amorphous InGaZnO₄ (a-InGaZnO₄), Ga atom (with a share of the trapped electrons; neighbours O at 1.86, 1.90 and 1.94 Å; nearest metal Ga at 2.46 Å; 5.19 Å from the defect) at an O vacancy holding one H (charge -1; as H on metal; the missing O was bonded to 2 In and 2 Zn; nearest metals In at 2.0 Å, Zn at 2.0 Å, In at 2.5 Å, Zn at 2.8 Å and Ga at 3.6 Å); LAK on r²SCAN geometries (remark: such values missed their lab check; a learned potential made the glass; it may ionize in a larger cell; metals trap two of the electrons, and in HSE06 such forms are almost never as stable as charge +1); C_Q(⁷¹Ga): -19.6 MHz; quadrupole asymmetry parameter η: 0.57
Mg and Si co-doped wurtzite AlN (16.7% and 16.7% of cation sites, respectively), (0001) film, equibiaxial strain -2%, one SQS realization, cell contents Al₃₂Mg₈Si₈N₄₈; LDA (remark: the same calculation in r2SCAN+rVV10 missed its lab check); piezoelectric coupling coefficient kt^2: 4.3 %
gas-phase reaction SiH3(NEtMe) → SiH2 + HNEtMe; transition-state theory on CCSD(T)//PBE0-D3(BJ) (remark: not checked against measurements); log10 k_uni (s⁻¹) in the high-pressure limit at 200 °C: -17.4; log10 k_uni (s⁻¹) in the high-pressure limit at 300 °C: -12.1; log10 k_uni (s⁻¹) in the high-pressure limit at 400 °C: -8.3
H/Ge(100), coverage 7.8 H nm⁻², adsorbed on the clean p(2×2) buckled-dimer reconstruction, removal of one surface atom as GeH4(g), 1.28 nm² surface cell; HSE06//r²SCAN+rVV10 (remark: not checked against measurements; a rebuilt layer, which a real surface needn't reach; an upper bound); E_rem, lowest value among the sites found, any ligands sourced from the surface: 3.53 eV